Simulation summary

Compound & System & Theory & Remark & Shortest bond length Zr-O [Å] & Longest bond length Zr-O [Å] & Bond length Zr-Cl (to the adsorbate) [Å] \\
\hline
hydroxylated monoclinic ZrO2(-111), with 4.5 bridging OH per nm² & surface Zr atom (bonded to 6 O, and to Cl of the adsorbate; 1.7 Å below the adsorbate-free surface's top heavy atom; one of 2 alike) beside intact adsorbed Si(nPr)Cl3, coverage 0.75 per nm² & r2SCAN+rVV10 & partly dissociated, with a bond stretched by over 18%; at best metastable, as a reacted form is lower; a bond of the surface opens & 2.00 & 2.29 & 2.67 \\